Calculated properties

Q: What does HISS give for ScGeTaO6 (P42nm)?
A: The computed max. energy gap near E_F is 4.874 eV and the computed E_gap (HOMO-LUMO) is 4.874 eV.

Q: What does DFT-PBEsol give for Nb substituting for Ni in L12 Ni3Fe (Pm-3m) (1 in 24)?
A: The cell parameter a is 3.511 angstrom, the avg. dopant–NN distance (12 neighbors) is 2.539 angstrom and the lattice volume change on a per-atom basis is 1.927 %.

Q: What does DFT-PBEsol give for the (010) Ca6IrAg5 surface (Cmmm) (7.6 Å slab)?
A: The surface energy σ is 0.7 J/m².

Task: estimate the DFT-r2SCAN result for the (11-20) Nb4InC2P surface (P-6m2) (6.4 Å slab).
Answer: workfunction 3.8 eV

Q: What does DFT (LDA) give for CaLa6Te8 (I4/mmm) (remark: doubtful)?
A: The DOS near E_F (about ±0.4 eV) is 0.400 states/eV per atom.

Q: What does DFT-HSE06 give for the (110) surface of Ti4FePd3 (P4/mmm) (10.0 Å film)?
A: The DOS near E_F (about ±0.2 eV) is 0.614 states/eV per atom.

Task: estimate the DFT-HSE06 result for Mo substituting for V (site 1 of 2) in Ta2NbV2N5 (P3m1) (1 in 8) (remark: doubtful: it includes the strain energy of another functional's geometry).
Answer: substitution energy 1.5 eV

Q: What does optB86b-vdW give for mercury at the aluminum position (Hg_Al) in BiAlO3 (P4mm) (1 of 8 replaced) (remark: doubtful: it includes the strain energy of another functional's geometry)?
A: The substitution energy is 9.1 eV.

Task: estimate the r2SCAN+D3(BJ)-ATM result for the (10-10) TaWN surface (P31m) (13.5 Å slab).
Answer: workfunction 4.3 eV

Task: estimate the DFT-r2SCAN result for nitrogen at the oxygen position (N_O) (next to 1 Ti and 2 W) in HfWTi2O8 (P-4m2) (x_N = 3.12%).
Answer: cell parameter a 3.897 angstrom, c lattice constant 9.614 angstrom, avg. dopant–NN distance (3 neighbors) 1.937 angstrom and lattice volume change on a per-atom basis 2.476 %

Task: estimate the DFT-r2SCAN result for the (0001) Pt2In3 surface (P-3m1) (11.1 Å slab).
Answer: surface energy σ 1.0 J/m²

Q: What does DFT-r2SCAN give for hafnium at the plutonium position (Hf_Pu) in PuRu3C (Pm-3m) (x_Hf = 25%) (remark: doubtful: the run may have ended in a false, metastable or unconverged electronic or spin state)?
A: The DOS near E_F (about ±0.4 eV) is 0.765 states/eV per atom, the spin polarisation in the vicinity of the Fermi level is 54.10 %, the M_tot per cell is 12.2 Bohr magnetons and the maximum site-projected spin moment is 4.554 Bohr magnetons.

Q: What does DFT-PBEsol give for YNb2B6 (P6/mmm)?
A: The compression modulus is 255 GPa.

Q: What does HSE12 give for the (110) SrInP surface (P4/nmm) (9.1 Å slab) (remark: doubtful: it includes the strain energy of another functional's geometry)?
A: The surface energy σ is 0.4 J/m².

Q: What does DFT-HSE06 give for silver at the mercury position (Ag_Hg) (site 1 of 3) in BeHg5Te6 (Cm) (1 of 15 replaced)?
A: The computed max. energy gap near E_F is 0.495 eV and the computed E_gap (HOMO-LUMO) is 0.000 eV.

Q: What does r2SCAN+D3(BJ) give for NbMo3S4Se4 (Cm)?
A: The mean interlayer d-spacing is 6.227 angstrom.

Task: estimate the DFT-PBEsol result for the (110) PtNi4 surface (I4/m) (4.0 Å slab).
Answer: magnetic moment per atom 0.7 μB/atom

Task: estimate the DFT-r2SCAN result for the (100) Ba2UCuO6 surface (I4/m) (5.7 Å slab).
Answer: ionisation energy 4.5 eV

Q: What does DFT-r2SCAN give for Au substituting for Ir in IrRhNi2 (I-4m2) (1 in 9)?
A: The DOS near E_F (about ±0.4 eV) is 1.326 states/eV per atom.

Task: estimate the DFT-HSE06 result for the (100) surface of Pt4Pd4Bi (I4/mmm) (12.7 Å film).
Answer: computed E_gap 0.0 eV

Task: estimate the PBEsol+DMFT result for Ag3Rh3Co6Al4 (Cm).
Answer: computed E_gap 0.0 eV

Q: What does DFT-r2SCAN give for tungsten at the molybdenum position (W_Mo) in MoCu2Al6 (P-3m1) (1 of 4 replaced)?
A: The cell parameter a is 3.954 angstrom, the c lattice constant is 10.93 angstrom, the avg. dopant–NN distance (8 neighbors) is 2.685 angstrom and the lattice volume change on a per-atom basis is 0.008 %.

Task: estimate the DFT-r2SCAN result for gallium at the zinc position (Ga_Zn) (site 3 of 3) in CaZn11 (I41/amd) (1 of 22 replaced).
Answer: DOS near E_F (about ±0.4 eV) 0.195 states/eV per atom

Task: estimate the LDA (VWN) result for LaCmCl6 (P-6).
Answer: maximum site-projected spin moment 6.770 Bohr magnetons

Q: What does PBE0 give for Tl4NiPtBr8 (I4/mmm)?
A: The computed E_gap is 2.9 eV.

Task: estimate the PET-OMat-S (machine-learned potential) result for Lu3ScHfN4 (Cm).
Answer: transverse sound velocity v_t of the polycrystalline aggregate 3.224 km/s and Debye temperature from elastic wave velocities 438.2 K

Task: estimate the rVV10 result for a neutral tin interstitial (Sn_i) in Sn2Se3 (tin sesquiselenide) (R-3m) (35-atom simulation cell).
Answer: DOS near E_F (about ±0.4 eV) 0.494 states/eV per atom

Task: estimate the DFT-PBEsol result for Mn6Fe3CoNi2 (Cm).
Answer: E_f 0.0 eV per atom

Q: What does DFT-r2SCAN give for the (11-20) ordered ScP0.5As0.5 surface (R-3m) (7.5 Å slab)?
A: The ⟨d_NN⟩ is 2.584 angstrom, the distance between the top and bottom atomic planes of the slab is 6.033 angstrom and the shortest interatomic distance is 2.532 angstrom.

Q: What does DFT-PBEsol give for lanthanum at the barium position (La_Ba) in cubic perovskite BaMoO3 (Pm-3m) (1 of 8 replaced) (remark: doubtful)?
A: The substitution energy is -0.1 eV.

Task: estimate the DFT-HSE06 result for Li2LaBiSe4 (P2/m).
Answer: computed max. energy gap near E_F 1.952 eV and computed E_gap (HOMO-LUMO) 1.952 eV

Q: What does r2SCAN+rVV10 give for the (100) RhNi4Cu4 surface (I4/mmm) (7.6 Å slab)?
A: The DOS near E_F (about ±0.2 eV) is 0.722 states/eV per atom, the spin polarisation in the vicinity of the Fermi level is -60.09 % and the maximum site-projected spin moment is 0.930 Bohr magnetons.